First-principles data

crystal, space group, case, functional, remark, result
tungsten silicide, No. 139, "vacancy on the W sublattice at the (110)-plane stacking fault, R = 1/4[1-11]", RPBE on r²SCAN geometries, not checked against measurements, segregation energy at the site closest to the fault plane (negative = bound) 0.066 eV; segregation energy at the lowest-energy site near the fault (negative = bound) -0.385 eV
elemental silver, No. 225, substitutional Ni on the Ag site at the (111) intrinsic stacking fault, PBEsol on r²SCAN geometries, not checked against measurements, segregation energy at the site closest to the fault plane (negative = bound) 0.036 eV; segregation energy at the lowest-energy site near the fault (negative = bound) 0.000 eV
carborundum, No. 216, "selenium on a silicon site at an antiphase domain boundary lying on (110), after shear displacement parallel to the boundary plane, starting from the ideal structure, defect charge q = 0", r2SCAN, not checked against measurements; the reference site may not be converged; the charge may not stay on the guest, segregation energy at the site closest to the fault plane (negative = bound) -1.994 eV
iridium, No. 225, F in an interstitial site at the coherent twin boundary with (111) twin plane, r2SCAN, not checked against measurements, "defect–fault interaction energy at the energetically preferred fault site, negative if attractive -0.080 eV"